First-principles data

Crystal & Symmetry & Functional & Result & measured \\
\hline
tetragonal MoNb₄Ge₅Sb₅ & P4/nmm & DFT (r2SCAN) & ΔH_f -0.29 eV atom⁻¹ & - \\
tetragonal Au₂Zr(110) slab & I4/mmm & DFT (r2SCAN) & electron work function 4.39 eV & - \\
triclinic PtLa₆I₁₀ & P-1 & hybrid DFT (HSE06) & theoretical electronic band gap 0.62 eV & - \\
orthorhombic Rh₃NiO₈ & Immm & DFT (r2SCAN) & largest site-resolved magnetic moment 1.02 μB; magnetization 0.35 T; magnitude of the spin polarization at the Fermi level 42 %; energetic preference for ferromagnetism over the lowest-lying alternative ordering 5 meV per magnetic atom & - \\
tetragonal Ge₁₁Si₅O₃₂ & P-4 & hybrid DFT (HSE06) & theoretical electronic band gap 6.25 eV & - \\
orthorhombic strontium hafnate & Pnma & DFT (r2SCAN) & ΔH_f -3.65 eV atom⁻¹ & formation enthalpy = -426.26 kcal/mol, or -3.6969 eV/atom (298 K) \\
rhombohedral Sn₃B₄O₁₂ & R-3 & hybrid DFT (HSE06) & theoretical electronic band gap 3.23 eV & - \\
SrIr4PbGe2Si2 & P4/mmm & DFT (r2SCAN) & density 11.50 g/cm³; cohesive energy of the solid 5.56 eV atom⁻¹; DOS at E_F 0.244 per eV per atom & - \\